According to r2SCAN, triclinic O23Y16 (P1, triclinic) (treated as non-magnetic) has an E_form of -3.79 eV/atom.
At the r2SCAN level, Mg4TaN4 (P-1) shows an E_form of -1.07 eV/atom.
According to r2SCAN, orthorhombic AgAuGeSr (Pmm2, orthorhombic) has an E_form of -0.55 eV/atom.
At the r2SCANh level, trigonal Bi2O6U (P-3m1, trigonal) shows an E_form of -2.20 eV/atom.
According to r2SCAN, orthorhombic MnNb2 (Cmmm, orthorhombic) has an E_form of -0.01 eV/atom.
At the HSE06+D3 level, monoclinic BiS5Sb2 (C2/m, monoclinic) shows an E_form of -0.27 eV/atom.
At the r2SCAN level, rhombohedral Co15Lu2Ru2 (R-3m, rhombohedral) shows an E_form of -0.07 eV/atom.
According to r2SCAN, Fe2B7 (Pbam) has an E_form of -0.10 eV/atom.
According to r2SCAN+rVV10, tetragonal CdHgS2 (I-42d, tetragonal) has an E_form of -0.49 eV/atom.
At the r2SCAN level, Cs2Au2CdBi2 (Ibam) shows an E_form of -0.38 eV/atom.
At the r2SCAN level, hexagonal AgAlSr (P-6m2, hexagonal) shows an E_form of -0.24 eV/atom.
At the r2SCAN level, Sr2Ag2O3 (I4/mmm) shows an E_form of -1.55 eV/atom.
At the r2SCAN level, rhombohedral CuOSc (R3, rhombohedral) shows an E_form of -2.14 eV/atom.
According to r2SCAN, Ag3SnF8 (C222) has an E_form of -1.82 eV/atom.
According to r2SCAN+rVV10, Ruddlesden-Popper Sr3Mo2O7 (I4/mmm) has an E_form of -2.76 eV/atom.
At the r2SCAN level, triclinic O6SSr3 (P-1, triclinic) shows an E_form of -2.60 eV/atom.
According to r2SCAN, tetragonal CCaTi (P4/nmm, tetragonal) has an E_form of -0.62 eV/atom.
At the HSE06 level, BeInAl2SiN5 (P21) shows an E_form of -1.05 eV/atom.
At the r2SCAN+U level, orthorhombic O5VZn3 (Pmn21, orthorhombic) shows an E_form of -1.91 eV/atom.
According to r2SCAN, triclinic NiRb2Se3 (P-1, triclinic) has an E_form of -0.89 eV/atom.
According to r2SCAN+rVV10, tetragonal Bi (I4/mcm, tetragonal) has an E_form of 0.12 eV/atom.
According to r2SCAN+rVV10, CdTe (P-3m1) has an E_form of -0.43 eV/atom. Measurements on CdTe (β, F-43m) find a formation enthalpy of -100 kJ/mol.
According to r2SCAN+rVV10, tetragonal Ga2PdSe4 (I4/m, tetragonal) has an E_form of -0.59 eV/atom.
According to r2SCAN, triclinic NbO2TlY (P1, triclinic) has an E_form of -2.26 eV/atom.
At the r2SCAN level, hexagonal Fe3Nb2Ru (P63/mmc, hexagonal) shows an E_form of -0.08 eV/atom.
According to r2SCAN, monoclinic LaNbSn2 (C2/m, monoclinic) has an E_form of -0.55 eV/atom.
At the r2SCAN level, monoclinic Cd2O5Sc2 (C2/m, monoclinic) shows an E_form of -2.66 eV/atom.
According to r2SCAN+rVV10, tetragonal O5TiW (P4/nmm, tetragonal) has an E_form of -2.68 eV/atom.
At the r2SCAN level, RuOs2O6 (Pbcn) shows an E_form of -1.06 eV/atom.
At the r2SCAN level, GaAlBN3 (P21) shows an E_form of -1.04 eV/atom.
According to r2SCAN, monoclinic FePd14Th5 (C2/m, monoclinic) has an E_form of -0.83 eV/atom.
According to r2SCAN+U, monoclinic O4RuTi (P21/c, monoclinic) has an E_form of -2.16 eV/atom.